Computed values

Calculations on the (110) surface plane of tetrataenite (NiFe) (8.7 Å slab) with GGA-PBEsol yield a surface energy σ of 2.8 J m⁻².
With DFT-LDA, we obtain for the (001) surface plane of Co2Fe [I4/mmm] (15.9 Å slab) a magnetic moment per atom of 1.8 Bohr magnetons per atom.
With WC, we obtain for GaBiIn2O6 [R3] a computed electronic band gap of 1.5 eV.
With GGA-PBE, we obtain for the (010) surface plane of Ti2N2O [Cmc21] (6.1 Å slab) a mean nearest-neighbour distance of 1.809 Å, a geometric slab thickness excluding atomic radii of 5.858 Å and a min. internuclear distance of 1.762 Å.
With r2SCAN meta-GGA, we obtain for the (010) surface plane of MoW2NbSi8 [Cmmm] (11.9 Å slab) (remark: doubtful: it includes the strain energy of another functional's geometry) a surface energy σ of 2.4 J m⁻².
Calculations on Li2SiO3 (lithium metasilicate) [Cmc21] with HSE06@PBE yield a computed electronic band gap of 7.2 eV.
With WC, we obtain for the (0001) surface plane of hexagonal sodium bismuthide [P63/mmc] (4.8 Å slab) a valence band maximum below the vacuum level of 2.7 eV.
With GGA-PBE, we obtain for neutral oxygen in an interstitial position in Al6MoTi [C2/m] (supercell size: 24 atoms) a density of states within about 0.4 eV of the Fermi energy of 0.363 states/eV per atom.
With PBE+D3(BJ), we obtain for a neutral selenium vacancy (site 5 of 5) in ordered GaSe0.625S0.375 [P3m1] (48-atom supercell, referenced to the pure elements) a formation energy E_f of 2.6 eV.
With BLYP, we obtain for a neutral Zr vacancy (6-fold site) in Zr3Hf3N8 [Imm2] (28-atom cell) (remark: doubtful) a total spin moment per cell of 1.988 Bohr magnetons.
With B3LYP, we obtain for a neutral tellurium-on-cadmium antisite in Cd2MgSTe2 [I-4m2] (supercell size: 30 atoms) a computed energy separation between the highest filled and lowest empty states of 1.235 eV, a total spin moment per cell of 2 Bohr magnetons and a largest on-site spin moment of 0.635 Bohr magnetons.
With GGA-PBE, we obtain for the (100) surface plane of ordered Zr0.5Hf0.5O2 [I-4m2] (4.0 Å slab) a mean nearest-neighbour distance of 2.007 Å, a geometric slab thickness excluding atomic radii of 3.845 Å and a min. internuclear distance of 1.946 Å.